Computed values

crystal, symmetry, theory, remark, calculated direct gap E_g^dir [eV]
Sr3Er4O9, R3, HSE06, 4f levels left out, 5.19